DFT-PBEsol gives LuYN2 in P4/mmm (remark: doubtful: it includes the strain energy of another functional's geometry) an energy of mixing from YN and LuN in the Fm-3m structure of 15.73 meV/atom.